DFT results

Compound  System  Theory  Remark  Result
clean NiSi(010) slab (Miller indices referred to the Pnma cell with b shortest)  surface Ni atom (bonded to 4 Si, and to C and Zn of the adsorbate; 0.3 Å above the adsorbate-free surface's top heavy atom) beside intact adsorbed ZnMe2, coverage 0.89 per nm²  r2SCAN ΔSCF on r2SCAN+rVV10 geometries  its lab check passed, but had no case like this; the thin slab distorts; the surface is metastable, as it has a lower form; its calibration, in a metal, may not carry over; at best metastable, as a reacted form is lower  Ni 2p3/2 XPS peak position on a Fermi-referenced binding-energy scale calibrated with one measured line 852.87 eV
bare (110) face of NiAl  surface Ni atom (bonded to H, 6 Al and 4 Ni, and to Al of the adsorbate; level with the adsorbate-free surface's top heavy atom) beside intact adsorbed AlHMe2, coverage 1.08 per nm²  PBEsol ΔSCF on r2SCAN+rVV10 geometries  its lab check passed, but had no case like this; partly dissociated, with a bond stretched by over 18%  Ni 2p3/2 XPS peak position on a Fermi-referenced binding-energy scale calibrated with one measured line 853.21 eV; Ni 2p3/2 binding energy shift relative to the substrate peak 0.34 eV